| Formula | Symmetry | Case | Theory | N(E) within ~0.2 eV of EF [states/eV per atom] |
|---|---|---|---|---|
| Ga2In2La3 | C2/m, No. 12 | (010) face, 8.3 Å thin film | DFT (r2SCAN) | 0.832 |
| AuCuHfIn | F-43m, No. 216 | (110) face, 4.6 Å thin film | DFT (r2SCAN) | 0.639 |